An O atom (bonded to 2 In, 1 Ga and 1 Zn; 3.74 Å from the defect) at an O vacancy holding one H (charge -1; as H on metal; the missing O was bonded to 1 In, 1 Ga and 2 Zn; nearest metals Zn at 1.7 Å, Zn at 1.8 Å, Ga at 1.8 Å, In at 2.6 Å and Zn at 3.3 Å) in amorphous InGaZnO4 (cooled at 270 K/ps) was studied in r²SCAN (remark: such values missed their lab check; a learned potential made the glass; it may ionize in a larger cell; metals trap two of the electrons, and in HSE06 such forms are almost never as stable as charge +1), where its oxygen-17 quadrupolar coupling C_Q equals 2.85 MHz and its quadrupolar asymmetry parameter η<sub>Q</sub> equals 0.83.